Calculated properties

compound	case	method	remark	result
slab model of the monoclinic ZrO$_2$ (-111) surface (P21/c, free-standing, 6 cation layers)	with 2 H2O taken up on each face, doped with 1 Si for Zr per 44 Å² cell, dopants in the second cation layer	LDA on r2SCAN+rVV10 geometries	not checked against measurements	Si solution energy E$_{sol}$ (α-cristobalite as source, monoclinic ZrO$_2$ as by-product) 1.335 eV per Si
slab model of the monoclinic HfO$_2$ (111) surface (P21/c, free-standing, 6 cation layers)	bare, 1 Si replacing Hf per 49 Å² cell, dopants in the middle layers of the film	one-shot HSE06 on r2SCAN+rVV10 orbitals and geometries	not checked against measurements	Si solution energy E$_{sol}$ (α-cristobalite as source, monoclinic HfO$_2$ as by-product) 2.417 eV per Si
slab model of the monoclinic Hf$_{0.5}$Zr$_{0.5}$O$_2$ (111) surface (P21/c, free-standing, 6 cation layers)	Hf and Zr in alternate planes, bare, doped with 1 Si for Hf per 49 Å² cell, dopants in the middle layers	PBEsol on r2SCAN+rVV10 geometries	not checked against measurements	Si solution energy E$_{sol}$ (α-cristobalite as source, monoclinic HfO$_2$ as by-product) 2.064 eV per Si; abs. change in face-to-face E$_{vac}$ offset (doped vs. undoped) 0.38 eV